Simulation summary

| crystal | space group | system | method | remark | result |
|---|---|---|---|---|---|
| Y₃C₂ | #164 | - | r²SCAN+D4 | - | mean atomic volume 21.1 Å3/atom |
| TlCuTe | P21/m | (101) surface | r²SCAN+rVV10 | - | specific surface energy 0.28 J m-2 |
| Sc2BC2 | I4/mmm | - | r2SCAN meta-GGA | - | mean atomic volume 11.8 Å3/atom |
| Ag₁₆PdSn₇Se₁₆S₈ | #1 | - | r²SCAN+rVV10 | - | elastic shear modulus 10 GPa; Young modulus 28 GPa |
| AuSbN₂ | #122 | - | r2SCAN meta-GGA | - | formation energy per atom 0.89 eV/atom |
| CuBS2 | I-42d | (110) surface | band alignment (HSE06, as a correction to r²SCAN+rVV10) | - | band-edge margin for hydrogen production at pH 7 with the HSE06 hybrid functional 0.87 eV; depth of the valence band edge below the water oxidation level at pH 7 with the HSE06 hybrid functional 0.64 eV; lesser of the H₂ and O₂ evolution margins in neutral water at the lowest-energy facet with the HSE06 hybrid functional 0.64 eV |
| CdAs₂O₆ | #162 | - | the study of doping limits (r²SCAN, against HSE06's band edges) | - | n-type doping limit below the conduction band minimum -0.32 eV; p-type Fermi level limit above Ev 1.33 eV |
| Ge₃AsTe₆ | #11 | - | r²SCAN+rVV10 | - | mean atomic volume 28.9 Å3/atom |
| PuCo₂Si₂ | #139 | - | r2SCAN meta-GGA | - | formation energy per atom -0.63 eV/atom |
| Er₂AlTe | #63 | neutral V_{Al} center | r2SCAN meta-GGA | 4f moments left out | total magnetic moment difference (cell with one vacancy minus perfect cell) 0.00 μ_B |
| Nd₃Dy | #194 | (0001) slab | r²SCAN+rVV10 | - | workfunction 3.42 eV |
| CaFe2O4-type CaGa₂O₄ | - | - | a search for hops corrected in HSE06 (with a learned potential, which alone relaxed some or all structures) | - | HSE06 migration barrier of interstitial Cu along the lowest-energy path 0.425 eV |